Computed values

Within PET-OMat-S (machine-learned potential), Li2MgZnN2 (space group R3m) is found to have a single-crystal elastic constant C44 of 97.26 GPa, a Poisson's ratio (Voigt–Reuss–Hill average) of 0.199, a longitudinal wave velocity of the polycrystalline aggregate of 7.698 km/s, a speed of sound (shear waves, polycrystal) of 4.718 km/s and a θD from the mean sound velocity of 715.0 K.

TaNi2Al3 (110) (space group P4/mmm) (thickness t = 8.1 Å) was studied in DFT-r2SCAN, where its γ_surf equals 2.0 J/m2.

NiAl4 (110) (space group I4/mmm) (thickness t = 3.9 Å) was studied in EAM (force field), where its γ_surf equals 1.3 J/m2.

LaNiSnSi (001) (space group Cmcm) (thickness t = 6.5 Å) was studied in DFT-PBEsol, where its DOS within ~0.2 eV of EF equals 0.887 states/eV per atom.

NaLiZnTe2 (space group P3m1) was studied in DFT-HSE06, where its theoretical bandgap energy equals 1.8 eV.

Within HSE12s, Ti4C2SnPb (space group P2/m) is found to have a DOS within ~0.4 eV of EF of 0.482 states/eV per atom, an arithmetic mean of the Voigt and Reuss shear moduli of 67.84 GPa, a Young's modulus (Voigt–Reuss–Hill average) of 175.4 GPa, a frequency of the highest optical mode at Γ in the computed cell of 640.1 cm⁻¹, a ΔH_mix relative to Ti2CSn (R-3m) and Ti2CPb (R-3m) of 3.908 meV atom⁻¹ and a Poisson's ratio (Voigt–Reuss–Hill average) of 0.293.

Ba6CaMg (100) (space group I4/mmm) (thickness t = 6.4 Å) was studied in HSE12s, where its work function equals 2.4 eV.

Hg replacing Al in sodalite-type Ca4Al6O13 (1 in every 12 substituted) was studied in DFT-PBEsol, where its substitutional energy equals 9.4 eV.

Within DFT-r2SCAN, Ti5InGa2 (space group I4/mcm) is found to have a lattice constant a of 6.915 Å and a cell parameter along the c axis of 11.53 Å.

Ta5Mn4Fe (101) (space group P4/mmm) (thickness t = 8.9 Å) was studied in DFT-r2SCAN, where its DOS within ~0.2 eV of EF equals 0.539 states/eV per atom, its spin polarization near EF equals 17.89 % and its largest local magnetic moment (spin contribution) equals 4.022 μ_B.

Neutral antisite Cr on the Co sublattice (site 4 of 4) in Hf3CrCo8 (space group R3m) (36-atom host supercell, chemical potentials taken from the elemental phases) was studied in MACE-MPA-0 (machine-learned potential), where its defect formation enthalpy ΔHf equals 0.6 eV.

Sb substituting for Pb (site 2 of 4) in Pb4SnSe4Te (space group Cm) (1 in 12) was studied in PET-OMat-S (machine-learned potential), where its substitutional energy equals 1.0 eV.